(101) surface of α-cristobalite SiO₂ with 4.9 Q³ silanols/nm², band of the bend of OH bonded to Si (mixed with the Si-O stretch of OH bonded to Si; motion of the slab's own bonds; the higher in wavenumber of 2 such; 2 modes per cell) at the reacting site before the step O-SiMe3* + SiCl4 → O-SiCl3* + SiMe3Cl (earlier: SiMe3(NMe2) binds at O-H and loses NMe2 as HNMe2), in-plane cell area of 1.6 nm² by DFT (PBEsol) (remark: not checked against measurements) -> infrared intensity (per cell, field normal to the surface) 11 km/mol
amorphous InGaZnO₄ surface with 6.9 OH groups per nm², band of the bend of OH bonded to Ga and In (the 2nd highest in wavenumber of 4 such; one mode per cell) at the reacting site after the step O-H* + WF6 → O-WF5* + HF, in-plane cell area of 1.2 nm² by DFT (PBEsol) (remark: not checked against measurements; one small patch, and a learned potential made the glass; the product may have lower forms) -> infrared intensity (per cell, field normal to the surface) 1.5 km/mol
β-Si₃N₄(0001) covered with NH₂ (6.0 nm⁻²) and NH (6.0 nm⁻²), band of the bend of NH bonded to two Si (mixed with the torsion of NH2 bonded to Si; the lower in wavenumber of 2 such; one mode per cell) at the reacting site before the step N-H* + N-HfCl3* → (N)2HfCl2* + HCl (earlier: HfCl4 binds at N-H and loses Cl as HCl), in-plane cell area of 1.5 nm² by DFT (PBEsol) (remark: not checked against measurements) -> infrared intensity (per cell, field normal to the surface) 0.0 km/mol
H/Si(100)-(2×1) at 1 ML coverage (one H on each dimerized Si), band of the symmetric B-Cl stretch of Cl bonded to B (mixed with the Si-B stretch of B bonded to two Cl and Si; the higher in wavenumber of 2 such; one mode per cell) at the reacting site after the step Si-H* + BCl3 → Si-BCl2* + HCl, in-plane cell area of 1.2 nm² by rev-vdW-DF2 (remark: not checked against measurements; the product may have lower forms) -> infrared intensity (per cell, field normal to the surface) 42 km/mol
hydroxylated monoclinic HfO2(-111), with 2.3 terminal OH and 2.3 bridging OH per nm², band of the antisymmetric stretch of H bonded to Hf and Si (mixed with the symmetric stretch of H bonded to Hf and Si; the higher in wavenumber of 2 such; one mode per cell) at the reacting site after the step O-H* + SiH3(NSi2H6) → O-SiH3* + disilazane, 1.3 nm² cell by DFT (PBEsol) (remark: not checked against measurements; the product may have lower forms) -> infrared intensity (per cell, field normal to the surface) 34 km/mol
pristine β-Ga₂O₃(010), band of the rock of CH3 bonded to Si (the highest in wavenumber of 3 such; 3 modes per cell) at the reacting site after the step SiMe3(NMe2) → SiMe3* + NMe2*, in-plane cell area of 1.4 nm² by DFT (PBEsol) (remark: not checked against measurements; the product may have lower forms) -> infrared intensity (per cell, field normal to the surface) 82 km/mol
hydroxylated alpha-Al₂O₃ (0001) carrying 15.3 × 10¹⁴ bridging OH/cm², band of the symmetric Si-C stretch of CH3 bonded to Si (one mode per cell) at the reacting site after the step O-H* + O-SiMe2(NMe2)* → (O)2SiMe2* + HNMe2 (earlier: SiMe2(NMe2)2 binds at O-H and loses NMe2 as HNMe2), in-plane cell area of 1.4 nm² by DFT (PBEsol) (remark: not checked against measurements; the product may have lower forms; rough, from few k-points) -> infrared intensity (per cell, summed over both in-plane directions) 7.0 km/mol
hydroxylated monoclinic ZrO2(001), with 7.5 bridging OH per nm², band of the bend of OH bonded to two Zr (the highest in wavenumber of 4 such; one mode per cell) at the reacting site after the step O-H* + MoO2Cl2 → O-MoO2Cl* + HCl, 1.1 nm² cell by DFT (PBEsol) (remark: not checked against measurements; the product may have lower forms; rough, from few k-points) -> infrared intensity (per cell, summed over both in-plane directions) 140 km/mol
clean Rh(111), band of the symmetric C-H stretch of CH3 bonded to C (the lower in wavenumber of 2 such; one mode per cell) at the reacting site after the step ZnEt2 → ZnEt* + Et*, in-plane cell area of 1.0 nm² by rev-vdW-DF2 (remark: not checked against measurements; the product may have lower forms) -> infrared intensity (per cell, field normal to the surface) 0.0 km/mol
clean Ru(0001), band of the bend of CH bonded to two C and Ru (the 6th highest in wavenumber of 7 such; 3 modes per cell) at the reacting site after the step RuCp2 → Ru(C5H5)* + C5H5*, in-plane cell area of 1.0 nm² by DFT (PBEsol) (remark: not checked against measurements; the product may have lower forms) -> infrared intensity (per cell, field normal to the surface) 0.2 km/mol
clean Mo(110), band of the antisymmetric deformation of CH3 bonded to N (the lower in wavenumber of 2 such; 2 modes per cell) at the reacting site before the step NMe2* → MeN=CH2* + H* (earlier: NMe2 is adsorbed alone), in-plane cell area of 1.1 nm² by DFT (PBEsol) (remark: not checked against measurements) -> infrared intensity (per cell, field normal to the surface) 0.0 km/mol
pristine m-WO₃(001) surface, band of the symmetric Mo-O stretch of O bonded to Mo and W (one mode per cell) at the reacting site after the step MoO2Cl2 → MoO2Cl* + Cl*, in-plane cell area of 1.1 nm² by DFT (PBEsol) (remark: not checked against measurements; the product may have lower forms) -> infrared intensity (per cell, field normal to the surface) 150 km/mol